r2SCAN+rVV10 predicts that Ca2ZnSb2 (space group Ibam) has a g(E$_{F}$) of 0.043 per eV per atom.
r2SCAN+rVV10 gives La$_{2}$Sc$_{2}$CBi$_{2}$ (space group I4/mmm) a g(E$_{F}$) of 0.62 per eV per atom.
r²SCAN predicts that Sc$_{5}$Si$_{6}$ (space group Cmmm) has a g(E$_{F}$) of 0.37 per eV per atom.
r²SCAN predicts that ZrTiCo$_{4}$ (space group F$\bar{4}$3m) has a g(E$_{F}$) of 0.62 per eV per atom.
r²SCAN gives CaNi3Si2 (space group C2/m) a g(E$_{F}$) of 0.59 per eV per atom.
r²SCAN gives La$_{2}$RuIr$_{3}$P$_{4}$ (space group P$\bar{4}$m2) a g(E$_{F}$) of 0.39 per eV per atom.
r²SCAN predicts that Ir$_{4}$Au$_{2}$B$_{3}$ (space group Amm2) has a g(E$_{F}$) of 0.31 per eV per atom.
r²SCAN gives HfPtGa2 (space group Cmcm) a g(E$_{F}$) of 0.30 per eV per atom.
r²SCAN gives Sm$_{2}$Zn$_{17}$ (space group P6$_{3}$/mmc) a g(E$_{F}$) of 0.23 per eV per atom.
r²SCAN predicts that Tb$_{2}$MgGe$_{2}$ (space group P4/mbm) has a g(E$_{F}$) of 0.26 per eV per atom.
r²SCAN predicts that La3MgAl2O9 (space group P-3m1) has a g(E$_{F}$) of 0.42 per eV per atom.
r²SCAN predicts that Mg$_{2}$Pd$_{2}$Al (space group Immm) has a g(E$_{F}$) of 0.37 per eV per atom.
r2SCAN+rVV10 predicts that Ba$_{3}$Cu$_{2}$Zn$_{2}$Sb$_{4}$ (space group P$\bar{3}$m1) has a g(E$_{F}$) of 0.027 per eV per atom.
r²SCAN predicts that Sc5MgAu4 (space group P4/mmm) has a g(E$_{F}$) of 0.69 per eV per atom.
r²SCAN gives Hf$_{2}$InP (space group R3m) a g(E$_{F}$) of 0.41 per eV per atom.
r²SCAN predicts that Zr4C3Sb (space group P63/mmc) has a g(E$_{F}$) of 0.24 per eV per atom.
r²SCAN predicts that ThAu$_{2}$Si$_{2}$ (space group I4/mmm) has a g(E$_{F}$) of 0.30 per eV per atom.
r²SCAN predicts that Cu$_{3}$OF$_{5}$ (space group P1) has a g(E$_{F}$) of 0.096 per eV per atom.
r²SCAN predicts that CaPd$_{4}$Ga$_{8}$ (space group I4/mmm) has a g(E$_{F}$) of 0.31 per eV per atom.
r²SCAN gives Hf6ZnGa (space group P4/mmm) a g(E$_{F}$) of 0.86 per eV per atom.
r²SCAN gives CaCuAgGe$_{2}$ (space group I$\bar{4}$m2) a g(E$_{F}$) of 0.29 per eV per atom.
r²SCAN gives Ca$_{4}$YZn$_{5}$ (space group P4/mmm) a g(E$_{F}$) of 0.63 per eV per atom.
r²SCAN gives Na$_{3}$Hg$_{2}$IrO$_{6}$ (space group C2/m) a g(E$_{F}$) of 0.044 per eV per atom.
r²SCAN gives TaNbMn$_{4}$ (space group P$\bar{3}$m1) a g(E$_{F}$) of 0.75 per eV per atom.